We ran r²SCAN on a complex of tellurium-site phosphorus and tellurium-site phosphorus in cadmium telluride (charge +1, C2v symmetry, local vibrational mode: the 4th highest of 5, shared by the defect's P and P) and found that its harmonic frequency is 227 cm^-1.